optB88-vdW on rev-vdW-DF2 geometries run on pristine NiAl(110), ordered monolayer of the thiol C6H5F9S (R-SH → RS* + ½ H2, R = 1H,1H,2H,2H-perfluorohexyl) (remark: not checked against measurements; a small difference, which magnifies errors) finished: grafting energy per additional molecule between grafting densities of 2.47 and 2.89 nm⁻² (negative = favourable) = -1.8 eV, grafting energy per additional molecule between grafting densities of 2.89 and 3.46 nm⁻² (negative = favourable) = -2.0 eV
rev-vdW-DF2 run on bare (111)-oriented aluminum surface, ordered monolayer of the alkyne C14H26 (R-C≡CH → RCC* + ½ H2, R = dodecyl) (remark: not checked against measurements; a thicker slab binds a little more weakly; a small difference, which magnifies errors) finished: grafting energy per additional molecule between grafting densities of 3.63 and 4.15 nm⁻² (negative = favourable) = -1.4 eV, grafting energy per additional molecule between grafting densities of 4.15 and 4.84 nm⁻² (negative = favourable) = -1.1 eV